First-principles data

With HSE06-D3//r2SCAN+rVV10, we obtain for acetic acid adsorbed on aminated monoclinic HfO2(001), with 3.8 bridging NH2 and 3.8 bridging OH per nm² (coverage 0.95 per nm², reacted: split into C2H3O2 (on Hf) and H (on N), 1 O-H bond opened) (remark: not checked against measurements; the surface is metastable, as it has a lower form; other products may be lower) a reactive adsorption energy from the gas (negative if exothermic) of -1.77 eV.
Calculations on MoCl5 on Ru(0001) with one hcp-hollow O per four surface Ru atoms in a (2×2) arrangement (coverage 0.99 per nm², reacted: split into MoCl4 (on Ru) and Cl (on Ru), 1 Mo-Cl bond opened) with r2SCAN+rVV10 (remark: not checked against measurements; other products may be lower) yield a reactive adsorption energy from the gas (negative if exothermic) of -5.03 eV.
Calculations on ZrCp(NMe2)3 adsorbed on bare α-Al2O3(0001) (coverage 0.73 per nm², reacted: split into ZrC6H18N3 (on Al and O) and C5H5 (on Al), 5 Zr-C bonds opened) with HSE06-D3//r2SCAN+rVV10 (remark: not checked against measurements; other products may be lower) yield a reactive adsorption energy from the gas (negative if exothermic) of -6.09 eV.
With HSE06-D3//r2SCAN+rVV10, we obtain for atomic O adsorbed on α-cristobalite SiO2(101) with 4.9 OCH3 per nm² (coverage 0.61 per nm², reacted: OH (with H from the surface, on C)) (remark: not checked against measurements) a reactive adsorption energy from the gas (negative if exothermic) of -4.79 eV and a reactive adsorption energy (against half a free O2 molecule) of -2.08 eV.
Calculations on HF adsorbed on bare Si(111), with adatoms and rest atoms (2×2) (coverage 0.65 per nm², reacted: split into F (on Si) and H (on Si), 1 F-H bond opened) with rev-vdW-DF2//r2SCAN+rVV10 (remark: the same calculation in r2SCAN+rVV10 missed its lab check; other products may be lower) yield a reactive adsorption energy from the gas (negative if exothermic) of -2.47 eV.
With RPBE, we obtain for H2O2/NiSi(010), clean surface, Pnma setting (b shortest) (coverage 0.89 per nm², reacted: split into 2 × OH (on Si), 1 O-O bond opened) (remark: not checked against measurements; the thin slab distorts; the surface is metastable, as it has a lower form; other products may be lower) a reactive adsorption energy from the gas (negative if exothermic) of -5.69 eV.
With RPBE-D3//r2SCAN+rVV10, we obtain for SiH(NMe2)3 adsorbed on bare AlN(10-10) (coverage 1.08 per nm², reacted: split into SiC4H13N2 (on Al and N) and C2H6N (on Al), 1 Si-N bond opened) (remark: not checked against measurements; other products may be lower) a reactive adsorption energy from the gas (negative if exothermic) of -3.86 eV.
Calculations on the ZrCl4 + bare rutile TiO2(110) system (coverage 0.87 per nm², reacted: split into ZrCl3 (on O and Ti) and Cl (on Ti), 1 Zr-Cl bond opened) with ωB97M-V//r2SCAN+rVV10 (remark: not checked against measurements; depends on the slab's thickness; other products may be lower) yield a reactive adsorption energy from the gas (negative if exothermic) of -3.28 eV.